Calculated properties

[B3LYP-D4/C-PCM] second intermediate in the aqueous cleavage of the Si-N bond of SiH(NH2)2-NHSiH3 (a cluster model of hydrogen-rich nitride or polysilazane) by OH⁻, 3 further explicit waters, etchant at 1 mol/L, associative path; at this point: adduct: Si(central)–N(leaving) bond length = 2.201 Å, Si–O bond distance (new bond) = 1.733 Å, angle subtended at the central atom by the added group and the leaving group = 173 °